AgSc2Zn2 (P4/mbm, #127) | r2SCAN | plasma frequency: 4.13 eV | rms Fermi velocity: 3.96 ×10⁵ m/s | resistivity times mean free path: 12.0 ×10⁻¹⁶ Ω m² | lowest plasma frequency: 3.32 eV | highest plasma frequency: 5.39 eV | resistivity times mean free path along best axis: 6.57 ×10⁻¹⁶ Ω m²
Bi2MgO6Sn (R3, #146) | r2SCAN | volume: 13.3 Å³ per atom
Gd3N2S (P-3m1, #164) | r2SCAN | interband ε2 (0.5 eV): 0.87 | interband ε2 (0.75 eV): 13 | interband ε2 (1 eV): 9.1 | interband ε2 (1.25 eV): 8.4 | interband ε2 (1.5 eV): 5.0 | interband ε2 (2 eV): 1.9
CaGa2RhZn (I-4m2, #119) | r2SCAN | interband ε2 (3 eV): 8.8 | interband ε2 (5 eV): 5.3
YInSe3 (P21/m) | r2SCAN+rVV10 | mean electron effective mass: 0.55 electron masses
Br4Np (P2/c, #13) | HSE06 | computed band gap: 2.31 eV
Nb3NiB7 (Cmcm) | r2SCAN | width of hyperbolic range: 0.00 eV | mean interband ε2 from 800 to 2500 nm: 43
PtSc4 (I4/m, #87) | r2SCAN | net magnetic moment: 0.00 μB per atom
Al3Ga5 (C2/m, #12) | r2SCAN | electrons per atom (filled shells, Ga 4s): 1.2 | band centre from the Fermi level (filled shells, Ga 4s): -5.47 eV | electrons per atom (filled shells, Ga 4p): 1.9 | band centre from the Fermi level (filled shells, Ga 4p): -4.54 eV | electrons per atom (filled shells, Al 3p): 1.8 | band centre from the Fermi level (filled shells, Al 3p): -4.86 eV
Ca2In3Ir2Mg (Cm, #8) | r2SCAN | permittivity at 633 nm (ε1): -3.8 | permittivity at 633 nm (ε2): 14
Mg3FeAl9Si5 (P-62m) | r2SCAN | states at the Fermi level: 0.21 per eV per atom
Rb6OTe2 (P-3m1) | r2SCAN+rVV10 shifted to the HSE06 gap | computed onset above band gap: 0.08 eV | onset of direct absorption at 10 per μm: 3.38 eV | direct absorption at 589 nm: 0.00 per μm | efficiency of an ideal solar cell 0.5 μm thick by direct absorption: 9.7 %
orthorhombic FeSe2 | r2SCAN | bulk modulus: 125 GPa [lab value: bulk modulus 121.6 GPa (marcasite type (ferroselite), single crystal, 298 K, second-order Birch-Murnaghan fit to 46 GPa, X-ray diffraction under pressure)]
Y2S3 (Pnma) | HSE06 | computed band gap: 1.45 eV [lab value: Y2S3 (monoclinic, P21/m): band gap 2.58 eV]
Al3O7P (R3m, #160) | r2SCAN | bulk over shear modulus: 1.96 | longitudinal sound speed: 9.73 km/s | transverse sound speed: 5.36 km/s | mean sound speed: 5.97 km/s | Debye temperature: 822 K | minimum lattice thermal conductivity: 2.4 W/(m K)
B3 MgS | r2SCAN | mean Bader charge (Mg): 1.68 e | mean Bader charge (S): -1.68 e